DFT results

Compound  Symmetry  Case  Theory  Remark  Net spin on the atom (in its Voronoi cell) [electrons]
HfO2  Pca21  Sr on Hf's site next to Ta on Hf's site, charge 0, spin 1/2, about C1 symmetry, nucleus: Ta with 7 O at 1.85 to 2.27 Å, part of the defect, 3.71 Å from the atom with the most spin  r2SCAN on HSE06 geometries  this charge is never the stable one; the electron may be partly the host's own  0.000
baddeleyite (ZrO2)  -  Ge–Sc defect pair (Ge_Zr–Sc_Zr), charge 0, spin 1/2, about C1 symmetry, nucleus: Sc with 6 O at 2.05 to 2.28 Å, part of the defect, 2.85 Å from the atom with the most spin  PBEsol on HSE06 geometries  a lower, rearranged state exists  0.005
HfZrO4  Pc  Pt on Hf's site, polar orthorhombic phase, Hf and Zr in alternate (001) planes, charge -3, spin 1/2, about C1 symmetry, nucleus: Zr with 7 O at 2.07 to 2.32 Å, 3.9 Å from the atom with the most spin  DD-PBE0 on HSE06 geometries  this charge is never the stable one  0.009
diamond-cubic Ge  Fd-3m  Cu on Ge's site, at the measured lattice, charge -1, spin 1, about C3v symmetry, nucleus: Ge with 1 Cu at 2.35 Å and 3 Ge at 2.44 to 2.46 Å, 2.35 Å from the atom with the most spin, mean of 3 alike  PBEsol on HSE06 geometries  the ground state is unsure; probably depends on the cell's size; sensitive to the k-mesh  0.119